Simulation summary

Calculations on a Ge atom occupying a Ga lattice site (next to 1 As and 3 P) in InGa3P3As in Amm2 (1 in 12) with HSE yield a calculated width of the largest electronic gap close to EF of 1.179 eV and a calculated gap between the highest occupied and lowest unoccupied levels of 0.000 eV.
Calculations on Mg3ZnC4N8 in C2 with GGA-PBEsol yield an electron band mass of 0.77 m_e.
Calculations on a (11-20) slab of Fe5Pt in R-3m (3.9 Å film) with r²SCAN (remark: not the ground state) yield a vacuum work function of 4.32 eV.
Calculations on Ti2IrCo2PtAl2 in P-4m2 with r²SCAN (remark: doubtful: the average over energy may be far from the value at the Fermi level itself, and can even change the other way) yield a density of states within about 0.4 eV of the Fermi energy of 0.297 states/eV per atom.
With GGA-PBEsol, we obtain for Zr2NbAu in P4/mmm a density of states within about 0.2 eV of the Fermi energy of 0.988 states/eV per atom, a ⟨vF⟩ of 3.789 10⁵ m/s, a modulus of rigidity (Hill average) of 42.13 GPa, a Hill-averaged Young's modulus of 114.8 GPa, a C11 of 178.1 GPa and a C12 of 138.2 GPa.
Calculations on a (100) slab of Pb4SnSe5 in Immm (4.3 Å film) with GAM yield a conduction band minimum below the vacuum level of 3.19 eV.
With HSE, we obtain for HfPtNiZn in I-4m2 a density of states within about 0.4 eV of the Fermi energy of 0.294 states/eV per atom.
With r2SCAN+rVV10, we obtain for the (110) surface of ZnO in I4cm (4.5 Å film) a conduction band minimum below the vacuum level of 4.26 eV. Experiment gives ZnO (wurtzite, P63mc) an electron affinity of 4.57 eV (298 K).
With r²SCAN, we obtain for a neutral F interstitial in KCdBiCl6 in P312 (27-atom cell) a total spin magnetic moment of the cell of 1 μB and a largest single-site spin moment (m_max) of 0.441 μB.
Calculations on a neutral Sn vacancy in RuSn in Pm-3m (32-atom cell) with HSE yield a calculated gap between the highest occupied and lowest unoccupied levels of 0.000 eV.
Calculations on a Nb atom occupying a Ta lattice site in Ta4FeP in P4/mcc (1 in 16) with TM yield a density of states within about 0.4 eV of the Fermi energy of 0.815 states/eV per atom.
Calculations on InGa3Sb4 in P3m1 with HSE yield a calculated width of the largest electronic gap close to EF of 0.279 eV and a calculated gap between the highest occupied and lowest unoccupied levels of 0.279 eV. Experiment gives Ga0.75In0.25Sb (alloy, F-43m) a band gap of 0.5 eV (polycrystal, 300 K, electrical and optical).
With GGA-PBEsol, we obtain for ordered Sn0.5Ge0.25Si0.25 in P2_1/m an average volume per atom of 27.6 Å^3/atom.
With HSE, we obtain for a neutral Al vacancy in In3AlP2As2 in C2 (32-atom cell, from the pure elements) (remark: doubtful: it includes the strain energy of another functional's geometry) an E_f of 5.35 eV.
With HSE, we obtain for SrAu3Sn2 in P-1 a density of states within about 0.4 eV of the Fermi energy of 0.284 states/eV per atom.
With GGA-PBEsol, we obtain for a F atom occupying a Cl lattice site in Cs2NbClI5 in I4mm (1 in 4) a density of states within about 0.4 eV of the Fermi energy of 0.721 states/eV per atom.